Simulation summary

According to r2SCAN+rVV10, a surface O atom (bonded to 5 La; 3.3 Å below the adsorbate-free surface's top heavy atom) beside the adsorbed product of the step O-AlCl2* + H2O → O-AlCl(OH)* + HCl (earlier: AlCl3 monomer binds at O-H and loses Cl as HCl) on hydroxylated (0001) slab of hexagonal La$_{2}$O$_{3}$ (OH coverage: 10.0 nm⁻²) (θ = 0.83 nm⁻²) (remark: one of several forms of this termination; the surface is metastable, as it has a lower form; the product may have lower forms) has a shortest bond length O-La of 2.45 Å and a longest bond length O-La of 2.99 Å.